{"formula": "GaO", "sg": "P41212", "case": "N on O's site", "xc": "HSE", "ε(0/-1) − E_v [eV]": 1.70, "E_c − ε(0/-1) [eV]": 3.16}
{"formula": "4H-SiC", "case": "C-site H, site 2a at 0 0 0.19", "xc": "DD-RSH-CAM", "ε(+3/+1) − E_v [eV]": 1.00, "E_c − ε(+3/+1) [eV]": 2.36, "ε(+1/0) − E_v [eV]": 2.12, "E_c − ε(+1/0) [eV]": 1.23, "ε(0/-1) − E_v [eV]": 2.78, "E_c − ε(0/-1) [eV]": 0.57}
{"formula": "monoclinic Al4GeO8", "sg": "C2/m", "case": "antisite Al on the Ge sublattice", "xc": "r2SCAN with HSE06 band edges", "remark": "further charges may be stable", "ε(0/-1) − E_v [eV]": 1.94, "E_c − ε(0/-1) [eV]": 4.01}
{"formula": "cubic YAlF6", "sg": "Fm-3m", "case": "F vacancy", "xc": "r2SCAN with HSE06 band edges", "ε(+1/0) − E_v [eV]": 7.08, "E_c − ε(+1/0) [eV]": 2.48, "ε(0/-1) − E_v [eV]": 8.26, "E_c − ε(0/-1) [eV]": 1.31}
{"formula": "Y2(CO3)3", "sg": "I213", "case": "interstitial H", "xc": "r2SCAN with HSE06 band edges", "ε(+1/-1) − E_v [eV]": 4.05, "E_c − ε(+1/-1) [eV]": 3.68}
{"formula": "ferroelectric orthorhombic HfO2", "case": "P at an interstitial site", "xc": "r2SCAN with HSE06 band edges", "ε(-1/-3) − E_v [eV]": 4.21, "E_c − ε(-1/-3) [eV]": 1.88}
{"formula": "orthorhombic MgHg2S3", "sg": "Cmc2_1", "case": "Mg-site Fe", "xc": "r2SCAN+rVV10 with HSE06 band edges", "remark": "further charges may be stable", "ε(+1/0) − E_v [eV]": 1.26, "E_c − ε(+1/0) [eV]": 0.49}
{"formula": "ZnWN2", "sg": "P63/mmc", "case": "Nb on W's site", "xc": "r2SCAN with HSE06 band edges", "ε(0/-1) − E_v [eV]": 0.01, "E_c − ε(0/-1) [eV]": 0.95}